Simulation summary

At the r²SCAN+rVV10 level, tetragonal Cd6GeTe8 [P-42m] shows an atomic volume of 34 Å3/atom. At the PBEsol level, trigonal Ni2AlSn2 [P-3m1] shows an atomic volume of 16 Å3/atom. At the r²SCAN+rVV10 level, monoclinic Gd2W4O15 [P2_1/c] shows a G of 29 GPa and a Young's modulus (Y) of 72 GPa. At the r2SCAN level, interstitial He in Zr3Pt4 [R-3] shows a He-induced change in net cell magnetic moment (one atom added) of 0.00 Bohr magnetons. At the r2SCAN level, tetragonal BaOs2As2 [I4/mmm] shows a calculated density of 10.23 g/cm3, a decomposition energy ΔE_d (compound minus competing phases) of 145 meV atom⁻¹, a crystal binding energy relative to isolated atoms of 5.28 eV per atom and a DOS at E_F of 0.42 per eV per atom. According to r²SCAN+D4, monoclinic Pt2GaGeSe8 [C2/m] has an atomic volume of 21 Å3/atom. According to r²SCAN+rVV10, rhombohedral tin sesquioxide(0001) [R-3] has a valence band maximum below the vacuum level of 5.6 eV. At the r²SCAN+rVV10 level, the (11-20) surface of Nb3S4 [P63/m] shows a work function φ of 4.8 eV. At the r2SCAN level, orthorhombic HfAsN(010) [Cmcm] shows a γ_surf of 0.7 J/m². According to r²SCAN+U, orthorhombic Ca3VO4 [Cmmm] has a B_0 of 130 GPa. According to r2SCAN, trigonal TiTa2Sn2C2 [P-3m1] has a formation energy of -0.5 eV per atom. According to r2SCAN, orthorhombic Mg3MnCo4Ni [Imma] has a formation energy of 0.0 eV per atom. At the r²SCAN+rVV10 level, rhombohedral Zn3WO6 [R-3] shows a formation energy of -1.9 eV per atom. At the r2SCAN level, monoclinic RbHfAsS [P2_1/m] shows an atomic volume of 26 Å3/atom. At the r2SCAN level, orthorhombic V3Ni10Cu5Pb2 [Amm2] shows an atomic volume of 13 Å3/atom. At the r²SCAN+rVV10 level, monoclinic Na3SbBr6 [P2_1/c] shows a calculated density of 3.89 g/cm3, a decomposition energy ΔE_d (compound minus competing phases) of 25 meV atom⁻¹ and a crystal binding energy relative to isolated atoms of 2.82 eV per atom. According to r2SCAN, monoclinic Ba8Bi3AsSe2 [C2] has a calculated density of 5.84 g/cm3, a decomposition energy ΔE_d (compound minus competing phases) of 8 meV atom⁻¹ and a crystal binding energy relative to isolated atoms of 3.77 eV per atom. According to band alignment in G0W0 (on r²SCAN's bands), orthorhombic Cs6Li5AlAs2Te2Se2(001) [Pma2] has an IP (G0W0) of 2.30 eV and an EA (G0W0, most stable surface) of -0.25 eV. At the r2SCAN level, hexagonal HoBeSi [P-6m2] shows an ω_log (r2SCAN) of 27.6 meV and a r2SCAN-calculated λ × mean-squared phonon energy of 410 meV². According to r²SCAN+D4, Hf2N3H2 [P63/mmc] has a formation energy of -1.2 eV per atom. According to r2SCAN, trigonal Ge3SiO8 [P3_121] has an atomic volume of 13 Å3/atom. According to r²SCAN+rVV10, trigonal Ga3BSe6(10-12) [P31m] has a γ_surf of 0.4 J/m². At the r2SCAN level, orthorhombic MnCo2B [Pnma] shows an atomic volume of 10 Å3/atom. According to r2SCAN, rhombohedral Ni2Cu2Zn3Ge(01-18) [R-3m] (remark: on (01−18), nearest to Ni) has a H2 dissociation barrier starting from the gas-phase molecule at the r2SCAN level of 0.08 eV.